Calculated properties

LAK gives Co1 Fe2 Ni4 Pd1 (C2/m, no. 12) (+1.5% strain applied along the [010] axis) a calculated band-gap energy of 0.00 eV.
LAK gives C1 N1 Nb1 Ta1 (P6₃mc, no. 186) (-1.6% (0001) biaxial strain) a calculated band-gap energy of 0.00 eV.
HSEsol gives Ba1 O6 Pb1 Sn1 Ti1 (F4̄3m, no. 216) (-1.2% strain applied along the [001] axis) a calculated band-gap energy of 4.29 eV.
DFT (LDA) gives Ni (nickel) (I4/mmm, no. 139) a calculated band-gap energy of 0.00 eV. In experiments on Ni (phase not stated), the band gap is 0 eV (a metal, no gap).
RPBE predicts that O3 P1 V1 (P4mm, no. 99) (under an applied pressure of 5 GPa) has a calculated band-gap energy of 0.00 eV.
DFT (PBEsol) gives Co1 Ni3 (R3̄m, no. 166) a calculated band-gap energy of 0.00 eV.
DFT (PBE) gives a sheet of CuSe (on the lattice of FeSe) a calculated band-gap energy of 0.00 eV.
PW91 predicts that Al1 In2 N3 (Imm2, no. 44) has a calculated band-gap energy of 0.59 eV.
DFT (LDA) predicts that Ag1 O3 Sc1 (P6₃cm, no. 185) has a calculated band-gap energy of 0.00 eV.
DFT (PBEsol) gives Al7 Nb3 Ni2 (Fmmm, no. 69) a calculated band-gap energy of 0.00 eV.
DFT (PBEsol) gives ordered In₀.₅Ga₀.₅As₀.₈₇₅Sb₀.₁₂₅ (Amm2, no. 38) (ε = -2.4% along [100], all other strain components zero) a calculated band-gap energy of 0.00 eV.
RPBE predicts that Cu1 Ga1 O8 W2 (P2, no. 3) has a calculated band-gap energy of 0.53 eV.
PBE0@PBE predicts that CdZn2Se3 (P3m1) (+1.5% uniaxial strain along [11-20], other dimensions held) has a calculated band-gap energy of 2.36 eV.
HSE06@PBE gives B2 Ca1 I8 (P3̄m1, no. 164) a calculated band-gap energy of 2.28 eV.
DFT (PBE) gives yttrium hafnate pyrochlore (under an applied pressure of 8 GPa) a calculated band-gap energy of 3.14 eV.
DFT (PBEsol) gives Hf1 O6 Si1 Zr1 (P2, no. 3) (under an applied pressure of 0.5 GPa) a calculated band-gap energy of 4.72 eV.
DFT (PBEsol) predicts that HfMoO5 (Pm) has a calculated band-gap energy of 0.47 eV.
GW (G₀W₀@PBEsol) gives Al1 As2 Ga2 P1 (Imm2, no. 44) (+1% (001) biaxial strain) a calculated band-gap energy of 1.78 eV.
HSE06@PBE gives ordered Si₀.₅Ge₀.₅O₂ (I4₁md, no. 109) a calculated band-gap energy of 5.01 eV.
PBE0@PBE gives WO2 (R3m) a calculated band-gap energy of 2.42 eV.
DFT (PBEsol) predicts that O6 Ru1 Sr2 Ti1 (P4/mmm, no. 123) (under an applied pressure of 2 GPa) has a calculated band-gap energy of 0.00 eV.
optB88-vdW gives ordered ScGa₀.₅Al₀.₅O₃ (Cm, no. 8) (-1.5% strain applied along the [100] axis) a calculated band-gap energy of 2.89 eV.
DFT (PBEsol) predicts that ZnTe (P63mc) (+1.5% uniaxial strain along [11-20], other dimensions held) has a calculated band-gap energy of 1.19 eV. As measured, unstrained ZnTe (F-43m) has a band gap of 2.26 eV (bulk).
r2SCAN+rVV10 gives ordered W₀.₂₅Mo₀.₇₅S₂ (Imm2, no. 44) a calculated band-gap energy of 0.88 eV.